| crystal | symmetry | case | observed | method | result |
|---|---|---|---|---|---|
| NiAg₂W | Pmmm, #47 | - | - | PET-OMat-S (machine-learned potential) | E_form 0.6 eV atom⁻¹ |
| ordered CdSe₀.₅Te₀.₅ | R3m, #160 | -2% [0001] uniaxial strain | - | r²SCAN | ΔE vs. the undeformed cell 2.327 meV per atom; uniaxial stress (tension positive) -1.071 GPa |
| indium orthophosphate | I-4, #82 | - | - | GGA-PBEsol | elastic stiffness c33 24.88 GPa; elastic stiffness c44 9.44 GPa; ν_VRH 0.284; aggregate compressional wave velocity VP 2.944 km s⁻¹; S-wave velocity of the polycrystalline material 1.616 km s⁻¹; elastic-constant Debye temperature TD 206.9 K |
| Ga₂IrRu | P4/mmm, #123 | - | - | r²SCAN | volumetric mass density 13.17 g/cm^3; mean nearest-neighbour distance 2.607 Å; mean Ir–neighbor distance (8 nearest neighbors) 2.607 Å; mean Ru–neighbor distance (8 nearest neighbors) 2.607 Å |
| ordered SrSe₀.₅Te₀.₅ | P4/mmm, #123 | - | - | DFT-LDA | V/N 32 Å³/atom |
| A15 Nb₃Si | - | - | a = 5.091 Å (A15); Nb3Si (hexagonal): density 7.8 g/cm³ | r²SCAN | a 5.098 Å; volumetric mass density 7.689 g/cm^3; mean nearest-neighbour distance 2.624 Å; shortest Si nearest-neighbour distance 2.850 Å; longest Si bond length in the first coordination shell 2.850 Å |
| SbInO₃ | Pna2₁, #33 | - | - | HSE | calculated lowest direct band-gap energy E_dir 3.852 eV |
| Al₄CdRu₃ | Pmmm, #47 | - | - | TM | average DOS within approximately ±0.2 eV of the Fermi level 0.309 states/eV per atom |
| Ru₄V₃Zr | Im-3m, #229 | - | - | GGA-PBEsol | calculated band gap Eg 0.0 eV |
| Ba2AgCuBi2 | P-6m2 | - | - | rev-vdW-DF2 | E_form -0.6 eV atom⁻¹ |
| NiAs-type aluminum monophosphide | - | 2 GPa | - | r²SCAN | V/N 16 Å³/atom |
| LaGeNO₂ | Imma, #74 | - | - | HSE | calculated lowest direct band-gap energy E_dir 2.172 eV |